SCAN+rVV10 gives the (0 0 1) face of monoclinic Al1 Ga2 In1 S6 (space group C2/c) (d_slab = 6.2 Å) an electron affinity χ of 4.2 eV.

vdW-DF gives the (1 0 0) face of tetragonal Ta8 Ti1 (space group I4/mmm) (d_slab = 9.8 Å) a workfunction of 3.1 eV.